{"formula": "SiC", "sg": "P63mc, No. 186", "case": "interstitial helium at an a-type threading edge dislocation (TED), 4H polytype, Burgers vector 1/3⟨11-20⟩, line along [0001], glide plane (1-100), lowest core structure found, one defect per 10.1 Å of line", "xc": "r²SCAN", "remark": "this method missed its lab check in Si; may not be converged with the cell's size; a better reconstructed core would probably bind less", "E_b to the dislocation (E_b > 0 attractive), E_F − E_VBM = 0.69 eV [eV]": 1.54, "E_b to the dislocation (E_b > 0 attractive), E_F − E_VBM = 1.38 eV [eV]": 1.56}
{"formula": "Si", "sg": "Fd-3m", "case": "interstitial Ar at the 90° Shockley partial, Burgers vector 1/6⟨112⟩, line along ⟨110⟩, glide plane (111), core structure: glide set, with the single-period reconstruction, one defect per 15.4 Å of line", "xc": "r²SCAN", "remark": "this method missed its lab check; the clean core has a lower form, which was corrected for", "binding energy to the dislocation in charge state 0 (positive = attractive) [eV]": 3.04}
{"formula": "GaN", "sg": "P63mc", "case": "interstitial O at the threading edge (a-type) dislocation, Burgers vector 1/3⟨11-20⟩, line along [0001], glide plane (1-100), core structure: 5/7 ring, one defect per 10.4 Å of line", "xc": "r²SCAN", "remark": "this method missed its lab check in Si", "binding energy to the dislocation in charge state 0 (positive = attractive) [eV]": 4.20}